We ran HISS on AuBiO6Sr2 in C2/m (-0.8% biaxial strain in the (010) plane) and found that its computed electronic band gap is 3.70 eV.
We ran HSE06 on Cu2PtZr in Cmcm and found that its computed electronic band gap is 0.00 eV.
When HfN2Zn in I-42d is calculated with LDA, the computed minimum direct band gap is 2.620 eV.
We ran Stillinger-Weber (force field) on ordered Cd0.8Hg0.2S0.2Se0.2Te0.6 in Cm and found that its bulk modulus is 48 GPa.